Computed values

formula & space group & system & method & remark & result \\
\hline
the gas-phase ion-pair formation e⁻ + PCl2 → PCl⁺ + Cl⁻ + e⁻ & - & - & r2SCAN-D4//ωB97X-D3(BJ) & not checked against measurements & thermochemical threshold energy at 0 K 9.12 eV \\
GaAs (F-43m) with Si on 3.7% of the As sites (8.1×10²⁰ cm⁻³) & - & periodic array of neutral dopants, at the undoped r2SCAN lattice, no spin-orbit coupling & TASK on r2SCAN geometries & not checked against measurements & shift of the valence band edge on doping (aligned at the host's cores) 0.141 eV; spectral weight kept by the valence band edge 94 %; share of the valence band edge on Si 5.1 %; shift of the conduction band edge on doping (aligned at the host's cores) 0.092 eV; spectral weight kept by the conduction band edge 93 %; share of the conduction band edge on Si 0.4 % \\
gas-phase dissociative electron attachment e⁻ + SnH3(SMe) → SnH2(SMe) + H⁻ & - & - & B2GP-PLYP-D3(BJ)//ωB97X-D3(BJ) & not checked against measurements & thermochemical threshold energy at 0 K 2.49 eV \\
the aqueous conversion of [Ti(C7H4O3)(OH)2(H2O)2] (distorted octahedral, singlet, ligand bound by 1 carboxyl O and 1 phenolic O) to [Ti(C7H5O3)(OH)3] (trigonal bipyramidal, singlet, ligand bound by 1 carboxyl O and 1 phenolic O, protonated at carboxyl O) & - & balanced by liquid water; ligand, in any protonation state: salicylate & ωB97M-V/SMD//B3LYP-D4 with no outer waters & not checked against measurements & standard Gibbs energy change at 25 °C 8.0 kJ/mol \\
lone Br atom on a substrate-free monolayer of hexagonal BN with one vacant B site & - & - & RPBE-D3(0) on r2SCAN+rVV10 geometries & r2SCAN+rVV10 missed the one such barrier measured; the atom probably desorbs more easily than it passes; partly strain, at r2SCAN+rVV10's lattice constant & barrier to pass through the sheet from where it lands 2.35 eV \\
a-InGaZnO$_4$ obtained at a quenching rate of 3 K ps⁻¹ & - & In atom (neighbours O at 2.04, 2.06, 2.13, 2.17 and 2.27 Å; nearest metal Zn at 3.05 Å; 3.22 Å from the defect) at an O vacancy (charge +1; the missing O was bonded to 1 In and 2 Ga; nearest metals Ga at 1.8 Å, Ga at 2.0 Å, In at 2.5 Å, In at 3.2 Å and Ga at 3.7 Å) & r2SCAN meta-GGA & not checked against measurements; a learned potential made the glass; this method's Ga and In couplings were 30 to 70% too small in two measured radicals; the isotropic part lacks core polarization; this form is never the stable one in HSE06 & isotropic ¹¹⁵In hyperfine coupling -38.1 MHz; principal ¹¹⁵In hyperfine value (smallest in size) -36.7 MHz; principal ¹¹⁵In hyperfine value (middle in size) -37.3 MHz; principal ¹¹⁵In hyperfine value (largest in size) -40.1 MHz \\
TiOsP & P$\bar{6}$2m, hexagonal & structure optimized with r2SCAN & DFT (PBEsol) & - & ballistic conductance per area (across the (0001) plane) 0.767 ×10¹⁵ S/m²; ballistic conductance per area (across the (10-10) plane) 0.321 ×10¹⁵ S/m²; ballistic conductance per area (across the (11-20) plane) 0.314 ×10¹⁵ S/m²; ballistic conductance per area (across the (10-11) plane) 0.659 ×10¹⁵ S/m² \\
amorphous Al2O3 with 7.2 OH per nm² & - & reaction OH* + imidazole → N2C3H3* + H2O, 1.11 nm² cell, gas at 10 Pa & transition-state theory on r2SCAN+rVV10 & this method missed its lab check on sticking probabilities; one patch of a glass that a learned potential made; other bonds change too; the slab has a lower form & Arrhenius activation energy of the reaction from the adsorbed state (250 °C) 1.37 eV; log10 of the prefactor of the reaction from the adsorbed state in s⁻¹ (250 °C) 11.8; log10 of the rate constant of the reaction from the adsorbed state in s⁻¹ (250 °C) -1.4; log10 of the reverse rate constant in s⁻¹ (250 °C) 12.5; log10 of the reaction probability per collision (250 °C) -10.3 \\
aqueous cleavage of the Si-Si bond of Si(OSiH3)3-SiH3 (a cluster model of silicon under its native oxide) by water & - & model with 3 extra explicit waters, reacting associatively in pure water & B3LYP-D4/C-PCM & this method missed its lab check & Gibbs energy rise at 25 °C (between the two points that set ωB97M-V's barrier) 131.1 kJ/mol \\
amorphous In-Ga-Zn-O (In:Ga:Zn = 1:2:1) & - & O atom (bonded to 3 In and 1 Ga; to 2 In and 1 Ga without the defect; 2.58 Å from the defect) at interstitial H (charge -1; as H on metal; nearest metals In at 1.8 Å, In at 2.6 Å, In at 3.2 Å, In at 3.4 Å and Ga at 3.4 Å) & LAK on r2SCAN geometries & such values missed their lab check; a learned potential made the glass; usually not the lowest form at this charge & quadrupole coupling C_Q of ¹⁷O 2.53 MHz \\
the gas-phase oxidative addition RhCl(CO)2 + HI → RhHClI(CO)2 & - & - & r2SCAN-D4//ωB97X-D3(BJ) & the same calculation in ωB97M-V missed its lab check on transition metals' reaction enthalpies & reaction enthalpy at 298 K -76.6 kJ/mol \\
gaseous RhCl(NH2)⁻ & - & triplet, anion of: amidochlororhodium & B2GP-PLYP-D3(BJ)//ωB97X-D3(BJ) & the singlet is spin-contaminated, so the true gap is probably about twice this & electronic energy of the singlet relative to the triplet 0.32 eV \\
bare W(110) & - & reaction [C8H20NSi]* + HfCl4 → Cl* + [C8H20NSi]HfCl3* at a full inhibitor layer of butyl(dimethylamino)dimethylsilane (bound by SiMe2(nBu)(NMe2) → SiC8H20N* + ½ H2; 2.0 per nm²), 1.48 nm² cell & rev-vdW-DF2//r2SCAN+rVV10 & not checked against measurements & reaction energy (from the separated reactants to the adsorbed products) 0.50 eV \\
diamond cubic Si & Fd-3m & Ag on Si's site, in its lowest form at each charge & HSE06 hybrid DFT & the spin is unsure & lowest principal value of the elastic dipole (positive if it expands the crystal) (charge -1, Fermi level at the valence band top) -6.7 eV; middle principal value of the elastic dipole (positive if it expands the crystal) (charge -1, Fermi level at the valence band top) 6.6 eV; highest principal value of the elastic dipole (positive if it expands the crystal) (charge -1, Fermi level at the valence band top) 6.6 eV \\
splitting of chemisorbed CHOH into adsorbed HCO and a hydrogen adatom on Si-terminated MoSi$_2$(112) with the tetragonal structure & - & - & rev-vdW-DF2 & this method missed its lab check; the surface itself rearranges & activation barrier from the adsorbed reactant 0.85 eV \\
first intermediate in the aqueous cleavage of the Ge-H bond of Ge(GeH3)(OH)2-H (a cluster model of germanium) by OH⁻ & - & 3 further explicit waters, etchant at 1 mol/L, associative path; at this point: adduct & B3LYP-D4/C-PCM & - & Ge-H distance (bond to the leaving group) 1.547 Å \\
RuH(PF$_3$)$_2$(ads) on Ru(0001) & - & - & rev-vdW-DF2 & this method missed its lab check; a bond is so stretched that an adsorbate may be little more than its pieces; a ligand is bound by another atom than usual; some starts fell apart, so it may be short-lived & formation energy (against Ru(s), HF(g), PH3(g) and H2(g)) -4.98 eV \\
gas-phase reaction CdI → Cd + I & - & - & r2SCAN-D4//PBE0-D3(BJ) & - & bond dissociation enthalpy at 298 K 115.4 kJ/mol \\
otherwise adsorbate-free AlN(10$\bar{1}$0) surface & - & reaction C2H5* + H* → C2H6(g) (recombinative desorption) at two bonded surface atoms (Al-C2H5 and N-H), 1.23 nm² simulation cell & transition-state theory on rev-vdW-DF2//r2SCAN+rVV10 & r2SCAN+rVV10 missed its lab check on barriers & log10 of the rate constant of crossing the barrier in s⁻¹ (1100 °C) 7.2; log10 of the rate constant of crossing the barrier in s⁻¹ (1350 °C) 8.1; log10 of the rate constant of crossing the barrier in s⁻¹ (1600 °C) 8.9 \\
the gas-phase silylation SiBr4 + SiH4 → SiH3SiBr3 + HBr & - & - & r2SCAN-D4//ωB97X-D3(BJ) & not checked against measurements & activation enthalpy at 298 K (from separated reactants, singlet path) 226.2 kJ/mol \\
gaseous AlMeCl & - & name: chloro(methyl)aluminium & B2GP-PLYP-D3(BJ)//ωB97X-D3(BJ) & - & adiabatic ionization energy 6.91 eV \\
aqueous conversion of [Zn(C3H2O4)(OH)(H2O)4]⁻ (octahedral, singlet, ligand bound by 1 carboxyl O) to [Zn(C3H2O4)(OH)(H2O)3]⁻ (square pyramidal, singlet, ligand bound by 1 carboxyl O) & - & balanced by liquid water; ligand, in any protonation state: malonate & ωB97M-V/SMD//B3LYP-D4 with 12 explicit outer waters and a learned potential's vibrations & not checked against measurements; unsure by about 10 kJ/mol & standard Gibbs energy change at 25 °C 22.0 kJ/mol \\
polar orthorhombic (Pca21) ZrO$_2$ with Mg on 3.12% of the cation sites and compensating vacancies on 1.56% of the O sites & - & Zr$_{31}$MgO$_{63}$ SQS (one configuration), (111) film, in-plane strain -1% biaxial, single domain, long axis labelled 1, polarization axis labelled 3 with its sense taken from the fluorite parent & r2SCAN+rVV10 & - & clamped-ion piezoelectric constant e33 0.62 C/m²; internal-strain part of the piezoelectric constant e33 -2.33 C/m²; clamped-ion elastic constant C33 426 GPa \\
amorphous HfO2 with 6.7 OH per nm² & - & methanethiol adsorbed, 1.19 nm² cell, gas at 10 Pa & transition-state theory on HSE06-D3(BJ)//r2SCAN+rVV10 & not checked against measurements; one patch of a glass that a learned potential made & log10 of the equilibrium fractional coverage by the intact molecule, ignoring reactions (250 °C) -3.8 \\
Al$_3$Ni & Pnma, orthorhombic & stoichiometric composition & r2SCAN + transition-state theory with r2SCAN vibrations & this method missed its lab check on diffusion in compounds; leaves out a mechanism that could be faster; a lower path may exist & Arrhenius activation energy at 300 °C of the net-transport (not tracer) diffusivity of whole formula units (along c) 2.56 eV; log10 of the net-transport (not tracer) diffusivity of whole formula units in cm²/s at 100 °C (along c) -34.8; log10 of the net-transport (not tracer) diffusivity of whole formula units in cm²/s at 300 °C (along c) -22.7; log10 of the net-transport (not tracer) diffusivity of whole formula units in cm²/s at 400 °C (along c) -19.4; prefactor of the net-transport (not tracer) diffusivity of whole formula units (along c) 0.7 cm²/s; activation volume of the net-transport (not tracer) diffusivity of whole formula units (along c) 0.27 atomic volumes \\
the gas-phase dissociation MnI(CO)4⁻ → Mn(CO)4 + I⁻ & - & - & ωB97M-V//ωB97X-D3(BJ) & not checked against measurements; a ground state's spin is unsure & dissociation energy at 0 K 2.25 eV \\
polar tetragonal (P4mm) KNbO$_3$(001) slab between the (001) faces of two short-circuited rhodium electrodes & - & 17 cation planes thick, ending in KO, fcc Rh strained to fit the film, abrupt single-domain model & LDA on r2SCAN+rVV10 geometries & the same calculation in HSE06 missed its lab check; a band edge is near the Fermi level in r2SCAN+rVV10, so carriers may spill into the film & electron barrier (interface that the polarization points away from) 0.58 eV; electron barrier (interface that the polarization points toward) 0.00 eV; hole barrier (interface that the polarization points away from) 0.94 eV; hole barrier (interface that the polarization points toward) 1.52 eV \\
the gas-phase dissociative electron attachment e⁻ + GaHCl2 → GaHCl⁻ + Cl & - & - & CCSD(T)//ωB97X-D3(BJ) & not checked against measurements & thermochemical threshold energy at 0 K 2.37 eV \\
alpha-quartz silica & P3$_2$21, trigonal & Zn at the Si position (ZnSi), charge -1, spin 1/2, about C2 symmetry, nucleus: O with 1 Si at 1.59 Å and 1 Zn at 1.86 Å, with the most spin, mean of 4 alike & PBEsol on HSE06 geometries & - & isotropic ¹⁷O hyperfine coupling a -7.38 MHz; axial ¹⁷O hyperfine coupling b (A∥ = a + 2b) -27.8 MHz; net spin on the atom (in its Voronoi cell) 0.183 electrons \\
solid Cu2(C6H10)2(C2O4) (C6H10 has SMILES CCC#CCC, C2O4 has SMILES O=C([O-])C(=O)[O-]) & - & molecular crystal in the P21/c structure, primitive cell of 2 formula units & rev-vdW-DF2 & this method missed its lab check on differences between like compounds; probably too high, as the crystal has no thermal expansion or disorder & sublimation entropy at 298 K and 1 bar 303 J/(mol K) \\
gas-phase dissociative electron attachment e⁻ + PH(iPr) → P(iPr) + H⁻ & - & - & B2GP-PLYP-D3(BJ)//ωB97X-D3(BJ) & not checked against measurements & thermochemical threshold energy at 0 K 2.64 eV \\
F in place of one Si atom in the top plane of the Si/Ti-terminated C54-TiSi2(131) surface & - & indexed with a < b < c, F off-site after relaxation & rev-vdW-DF2 & this method missed its lab check on pure metals & substitution energy (F taken from gaseous HF minus ½ H2, Si returned to solid Si) -1.54 eV; segregation energy (from the like site 4.6 Å deep, negative if this site is favored) -3.44 eV \\